Computed values

Calculations on K2LiInP2 (space group Ibam) with r2SCAN+rVV10 with independent particles and r2SCAN+rVV10's gap yield an ion-clamped dielectric constant within the independent-particle approximation (IPA) of 6.93 and a spread of the absorption onset energy E_onset between polarisations of 0.35 eV.
With r2SCAN with independent particles and HSE06's gap, we obtain for Li4Mg2ON2 (space group P-3m1) (gap: HSE06, wavelength: 589, thickness: 500) an ion-clamped dielectric constant within the independent-particle approximation (IPA) of 3.71.
Calculations on KSnAs (space group P63mc) with r2SCAN+rVV10 with independent particles and r2SCAN+rVV10's gap yield an ion-clamped dielectric constant within the independent-particle approximation (IPA) of 9.62 and a spread of the absorption onset energy E_onset between polarisations of 0.74 eV.
Calculations on AgBaLuSe3 (space group Cmcm) with r2SCAN+rVV10 with independent particles and r2SCAN+rVV10's gap yield an ion-clamped dielectric constant within the independent-particle approximation (IPA) of 7.12 and a spread of the absorption onset energy E_onset between polarisations of 0.77 eV.
With r2SCAN+D4 with independent particles and r2SCAN+D4's gap, we obtain for LuCdCCl (space group P-3m1) an ion-clamped dielectric constant within the independent-particle approximation (IPA) of 7.73 and a spread of the absorption onset energy E_onset between polarisations of 0.22 eV.
With r2SCAN+rVV10 with independent particles and r2SCAN+rVV10's gap, we obtain for CsPdPtSe3 (space group C2/m) (gap: own, wavelength: 589, thickness: 500) an ion-clamped dielectric constant within the independent-particle approximation (IPA) of 9.93.
With r2SCAN+rVV10 with independent particles and HSE06's gap, we obtain for ordered RbZnAs0.5P0.5 (space group P-6m2) an ion-clamped dielectric constant within the independent-particle approximation (IPA) of 7.24, a spread of the absorption onset energy E_onset between polarisations of 1.46 eV, a photovoltaic efficiency limit for an absorber thickness of 500 nm of 28.4 % and an α at λ = 589 nm of 5.96 per μm.
With r2SCAN+rVV10 with independent particles and r2SCAN+rVV10's gap, we obtain for SnNBr (space group Pmmn) an ion-clamped dielectric constant within the independent-particle approximation (IPA) of 5.63 and a spread of the absorption onset energy E_onset between polarisations of 0.89 eV.
With r2SCAN+rVV10 with independent particles and r2SCAN+rVV10's gap, we obtain for InAlSe2 (space group R3m) an ion-clamped dielectric constant within the independent-particle approximation (IPA) of 7.21 and a spread of the absorption onset energy E_onset between polarisations of 0.73 eV.
Calculations on ordered Hg0.5Cd0.5TiO3 (space group Pmn21) with r2SCAN with independent particles and HSE06's gap yield an ion-clamped dielectric constant within the independent-particle approximation (IPA) of 5.97, an Abbe value of 14.9, a spread of the absorption onset energy E_onset between polarisations of 0.15 eV, a photovoltaic efficiency limit for an absorber thickness of 500 nm of 1.2 % and an α at λ = 589 nm of 0.00 per μm.
Calculations on CsKTe3 (space group Imm2) with r2SCAN+rVV10 with independent particles and HSE06's gap yield an ion-clamped dielectric constant within the independent-particle approximation (IPA) of 9.59, a spread of the absorption onset energy E_onset between polarisations of 1.05 eV and a photovoltaic efficiency limit for an absorber thickness of 500 nm of 15.8 %.
With r2SCAN with independent particles and HSE06's gap, we obtain for wolframite-type MgMoO4 (space group P2/c) an ion-clamped dielectric constant within the independent-particle approximation (IPA) of 4.99, an Abbe value of 19.4, a spread of the absorption onset energy E_onset between polarisations of 0.33 eV, a photovoltaic efficiency limit for an absorber thickness of 500 nm of 0.0 % and an α at λ = 589 nm of 0.00 per μm.